ordered Sr0.75Ca0.25Se (space group Cmmm) by r2SCANh → computed VBM–CBM gap 3.2 eV
lanthanum iron vanadium oxide La2FeVO6 (space group P4/mmm) by MACE-MPA-0 (machine-learned potential) (remark: without LO-TO splitting) → highest Γ-point phonon frequency 590 cm-1